Computed values

compound  space group  system  method  remark  E_vac − EF [eV]
Cu1 Pd3  -  film, in (0001) orientation,, about 9 Å thick, with Au for the outermost Cu  SOGGA  -  5.33
Mg2Si  Pnma  (001) surface, 12.0 Å film  optB86b-vdW  -  3.76
NbW3Mo6  P21/m  (010) surface, 8.9 Å film  r2SCAN+SOC  -  4.65
Ge2 La3 Pt4  C2/m  (010) face, 8.6 Å film  HSE  -  3.71
lutetium oxide bromide  -  Te_Br in a sheet, 12.5% Te  HSE12s  doubtful  5.74
Au1 Ba1 Ga2 Zn1  I4̄m2  (100) face, 6.9 Å film  PBEsol+D3(BJ)  -  3.38
TaPt  -  (110) film, about 9 Å thick ({11-22} on the underlying hexagonal axes), with Pd for the outermost Pt  WC  -  4.40
Ir5 Mn1  Cmmm  (010) face, 22.7 Å film  HSE  doubtful  5.35
Hf2 V1 Zn1  P4/mmm  (110) face, 6.9 Å film  HSE  doubtful: the result may owe much to the strain of another method's geometry  4.25
Ru1 Si2 Ti2  -  film, in (100) orientation,, about 9 Å thick (on the ordered crystal's own axes), with Hf for the outermost Ti  GGA-PBEsol  -  4.06
Ag3 Cu7  P4mm  (110) face, 3.9 Å film  r²SCAN  -  4.63
TaIr8  I4/mmm  (110) surface, 11.6 Å film  r²SCAN  -  5.24